Calculated properties

DFT-HSE06 run on V_N near the SiO₂/Si₃N₄ interface, 3.6 Å into the amorphous Si3N4 from interface 2, at a site bonded to 3 Si (remark: one site in one model; not converged with the cell's size; this method missed its lab check) finished: (+1/0) charge transition level above the a-Si₃N₄ VBM = 1.62 eV, (+1/0) charge transition level below the CBM of amorphous Si₃N₄ = 2.83 eV, (+1/0) charge transition level above the a-SiO₂ VBM = 3.95 eV, (+1/0) charge transition level below the CBM of amorphous SiO₂ = 3.52 eV